First-principles data

Compound & Space group & Theory & Density [g/cm³] & Mean distance to the nearest neighbour [Å] & Lattice constant a [Å] & Lattice constant c [Å] & Mean distance from the Cd site to its 4 nearest neighbours [Å] \\
\hline
CdZn3S3Te & P3m1 & DFT (r2SCAN) & 4.765 & 2.402 & 4.023 & 13.23 & 2.519 \\